DFT results

| Compound | Space group | Theory | Static k value |
|---|---|---|---|
| rhombohedral NaLa₂TaS₆ | R3, no. 146 | PBEsol | 22.2 |